Simulation summary

1. gaseous SeH(tBu), name: (tert-butyl)hydridoselenium: ωB97M-V//ωB97X-D3(BJ) (remark: the ion is at best metastable) Se 4p share of the extra electron's orbital in the fragmented anion 91 %, C 2p share of the extra electron's orbital in the fragmented anion 6 %, root-mean-square radius of the extra electron's orbital in the fragmented anion 1.8 Å
2. CH3Cl_ads on molybdenum (110): rev-vdW-DF2 shortest bond from adsorbate Cl to surface Mo 2.58 Å, longest C-H bond length within the adsorbate 1.10 Å, C-Cl bond length within the adsorbate 1.88 Å
3. β-Si3N4(0001) slab terminated by 6.0 NH2 and 6.0 NH per square nanometer of surface, N atom (in ClH7HfN3Si; bonded to 2 H and Hf; accepting an H bond from N) of the adsorbed product of the step Hf-N-H* + SiH2Cl2 → Hf-N-SiH2Cl* + HCl (earlier: HfCl4 binds at N-H and loses Cl as HCl, then NH3 replaces the grafted group's Cl with NH2, releasing HCl (three times)), coverage 0.67 per nm²: r²SCAN+rVV10 (remark: the product may have lower forms) bond length N-H 1.02 Å, bond length N-Hf 2.13 Å, hydrogen-bond length from H to its acceptor (accepted from N) 2.19 Å, height above the adsorbate-free surface's top heavy atom 1.2 Å
4. Si•(Si₂O) dangling bond near the SiO2/Si0.75Ge0.25(001) interface with the Si0.75Ge0.25 held to the Si in-plane lattice, 0.7 Å into the Si0.75Ge0.25 from interface 2, total charge 0, reaction: Si• + HF → Si-F + H: HSE06 (remark: one path at one site in one model; the released atom ends up bonded, not free; not checked against measurements) energy of the initial state relative to the neutral dangling bond alone and HF in the gas 0.43 eV, energy of the transition state relative to the neutral dangling bond alone and HF in the gas 1.31 eV, energy of the final state relative to the neutral dangling bond alone and HF in the gas -0.28 eV, reaction energy from separated reactants to separated products 0.32 eV
5. pristine Ru(0001), reaction Ru(chd)(CO)3 → C9H7O3Ru* + H* (by C-H scission; Ru(chd)(CO)3 = tricarbonyl(1,3-cyclohexadiene)ruthenium) at a full inhibitor layer of bis(dimethylamino)dimethylsilane (bound by SiMe2(NMe2)2 → SiC6H17N2* + ½ H2; 1.9 per nm²), 1.57 nm² cell, gas at 10 Pa: transition-state theory on r²SCAN+rVV10 (remark: not checked against measurements; an unconfirmed saddle; no path to this product was searched; the inhibitors move aside, over an unknown barrier; with estimated vibrations) log10 of the reverse rate constant in s⁻¹ (250 °C) -16.6
6. Si(111) with hydrogen termination, reaction AsH3(g) + H* → AsH2* + H2(g) (exchange with a surface group; the two bonds swap partners) at a surface Si atom, 1.15 nm² cell: transition-state theory on HSE06-D3(BJ)//r²SCAN+rVV10 with a CCSD(T) cluster correction (remark: not checked against measurements) log10 of the rate of crossing the barrier in s⁻¹ (from the gas at 1 Torr, per free site, 400 °C) -12.6, log10 of the rate of crossing the barrier in s⁻¹ (from the gas at 1 Torr, per free site, 600 °C) -8.9, log10 of the rate of crossing the barrier in s⁻¹ (from the gas at 1 Torr, per free site, 800 °C) -6.6, log10 of the rate of crossing the barrier in s⁻¹ (from the gas at 1 Torr, per free site, 1000 °C) -4.9
7. amorphous InGaZnO4 (cooled at 270 K/ps), O atom (bonded to 1 In, 1 Ga and 2 Zn; 2.84 Å from the defect) at an O vacancy holding two H (charge 0; as two H on metals; the missing O was bonded to 1 In, 1 Ga and 2 Zn; nearest metals Ga at 1.9 Å, Zn at 2.1 Å, Zn at 3.1 Å, In at 3.3 Å and In at 3.4 Å): HSE06 on r²SCAN geometries (remark: such values missed their lab check; a learned potential made the glass; includes a lasting rearrangement of the glass) quadrupole coupling C_Q of ¹⁷O 3.03 MHz
8. adsorbed Ta(CH3)3Cl on Si-terminated TaSi2(10-12): optB88-vdW//rev-vdW-DF2 (remark: the same calculation in rev-vdW-DF2 missed its lab check; some starts fell apart, so it may be short-lived) formation energy (against Ta(s), CH4(g), HCl(g) and H2(g)) 0.78 eV
9. an isolated pair of neutral K and W atoms, lowest electronic state found, spin-unrestricted: scalar-relativistic r²SCAN expectation value of S² (0.7 Å apart) 0.75, expectation value of S² (0.8 Å apart) 0.75, expectation value of S² (0.9 Å apart) 3.75, expectation value of S² (1 Å apart) 0.76, expectation value of S² (1.1 Å apart) 0.76, expectation value of S² (1.2 Å apart) 3.76
10. gas-phase dissociation LaCl3(SMe2) → LaCl3 + Me2S: B2GP-PLYP-D3(BJ)//ωB97X-D3(BJ) (remark: not checked against measurements) bond dissociation energy at 0 K 1.24 eV
11. gas-phase dissociation SiF3(NMe2) → SiF3 + NMe2: PBE0-D3(BJ)//ωB97X-D3(BJ) (remark: not checked against measurements) bond dissociation energy at 0 K 4.31 eV
12. the gas-phase dissociative ionization e⁻ + SnMe3(NSi2H6) → SnMe2(NSi2H6) + CH3⁺ + 2 e⁻: r²SCAN-D4//ωB97X-D3(BJ) (remark: not checked against measurements) thermochemical threshold energy at 0 K 12.80 eV